Simulation summary

According to r2SCAN molecular dynamics, one impact of a neutral 25 eV Ar atom on amorphous SiO₂ slab bearing 1.4 free OH groups per square nanometer (incident along the normal, aimed at a point 0.1 Å from the middle of the widest gap between the top atoms, on a line that passes 0.78 Å from O 3.4 Å below the top and 1.48 Å from Si 3.7 Å below the top, slab at 0 K) (remark: the total energy wasn't well conserved; one trajectory, not a mean; a learned potential made the glass) has a kinetic energy of the atoms that stay (at the run's end, after 322 fs) of 7.43 eV, a gain in potential energy (at the run's end, after 322 fs) of 7.62 eV and an energy carried off by the damping that stands for the surrounding solid (at the run's end, after 322 fs) of 6.68 eV.
At the r2SCAN molecular dynamics level, one impact of a neutral 15 eV Ar atom on NH₂/NH-terminated amorphous Si₃N₄ after structural rearrangement (incident along the normal, aimed at a point 0.1 Å from the highest Si atom, on a line that passes 0.60 Å from H 0.7 Å above the top and 0.66 Å from N at the top, slab at 0 K) (remark: the total energy wasn't well conserved; one trajectory, not a mean; a learned potential made the glass) shows a kinetic energy of the atoms that stay (at the run's end, after 252 fs) of 4.02 eV, a gain in potential energy (at the run's end, after 252 fs) of 4.84 eV and an energy carried off by the damping that stands for the surrounding solid (at the run's end, after 252 fs) of 3.63 eV.
According to r2SCAN molecular dynamics, one impact of a neutral 15 eV He atom on bare W(100) slab (incident along the normal, on a line that passes 0.93 Å from W at the top and 1.44 Å from W 1.5 Å below the top, slab at 0 K) (remark: one trajectory, not a mean) has a kinetic energy of the atoms that stay (at the run's end, after 126 fs) of 0.80 eV, a gain in potential energy (at the run's end, after 126 fs) of 1.01 eV and an energy carried off by the damping that stands for the surrounding solid (at the run's end, after 126 fs) of 0.15 eV.
According to r2SCAN molecular dynamics, one impact of a neutral 25 eV O atom on bare Cu(111) slab (incident along the normal, aimed at a point 0.1 Å from the highest Cu atom, on a line that passes 0.10 Å from Cu at the top and 1.36 Å from Cu 2.1 Å below the top, slab at 0 K) (remark: one trajectory, not a mean) has a kinetic energy of the atoms that stay (at the run's end, after 172 fs) of 4.94 eV, a gain in potential energy (at the run's end, after 172 fs) of 7.16 eV and an energy carried off by the damping that stands for the surrounding solid (at the run's end, after 172 fs) of 3.85 eV.
At the r2SCAN molecular dynamics level, one impact of a neutral 25 eV He atom on MoS₂ monolayer (incident along the normal, aimed at a point 0.1 Å from the highest Mo atom, on a line that passes 1.77 Å from S at the top and 1.80 Å from S at the top, slab at 0 K) (remark: one trajectory, not a mean) shows a kinetic energy of the atoms that stay (at the run's end, after 90 fs) of 1.51 eV, a gain in potential energy (at the run's end, after 90 fs) of 2.27 eV and an energy carried off by the damping that stands for the surrounding solid (at the run's end, after 90 fs) of 0.00 eV.
According to r2SCAN molecular dynamics, one impact of a neutral 25 eV He atom on H-terminated Si(100)-(2×1) (one H per dimer atom) (incident along the normal, on a line that passes 1.92 Å from Si 1.2 Å below the top and 0.14 Å from Si 2.5 Å below the top, slab at 0 K) (remark: the pseudopotentials make the closest collision's repulsion too low; one trajectory, not a mean) has a kinetic energy of the atoms that stay (at the run's end, after 113 fs) of 1.16 eV, a gain in potential energy (at the run's end, after 113 fs) of 8.40 eV and an energy carried off by the damping that stands for the surrounding solid (at the run's end, after 113 fs) of 0.10 eV.
At the r2SCAN molecular dynamics level, one impact of a neutral 15 eV Ar atom on bare Mo(110) slab (incident along the normal, on a line that passes 0.87 Å from Mo at the top and 0.84 Å from Mo 2.1 Å below the top, slab at 0 K) (remark: one trajectory, not a mean) shows a kinetic energy of the atoms that stay (at the run's end, after 316 fs) of 2.13 eV, a gain in potential energy (at the run's end, after 316 fs) of 4.00 eV and an energy carried off by the damping that stands for the surrounding solid (at the run's end, after 316 fs) of 2.60 eV.
According to r2SCAN molecular dynamics, one impact of a neutral 36 eV Ar atom on (0001)-oriented graphite (incident along the normal, on a line that passes 0.08 Å from C at the top and 1.36 Å from C at the top, slab at 0 K) (remark: one trajectory, not a mean) has a kinetic energy of the atoms that stay (at the run's end, after 176 fs) of 11.38 eV, a gain in potential energy (at the run's end, after 176 fs) of 9.98 eV and an energy carried off by the damping that stands for the surrounding solid (at the run's end, after 176 fs) of 5.38 eV.
At the r2SCAN molecular dynamics level, one impact of a neutral 35 eV Ar atom on fluorinated monoclinic HfO2(-111), with 18.3 F per nm² (incident along the normal, aimed at a point 0.1 Å from the middle of the widest gap between the top atoms, on a line that passes 1.73 Å from F 1.0 Å above the top and 1.85 Å from F 0.3 Å above the top, slab at 0 K) (remark: one trajectory, not a mean) shows a kinetic energy of the atoms that stay (at the run's end, after 208 fs) of 9.69 eV, a gain in potential energy (at the run's end, after 208 fs) of 10.71 eV and an energy carried off by the damping that stands for the surrounding solid (at the run's end, after 208 fs) of 4.16 eV.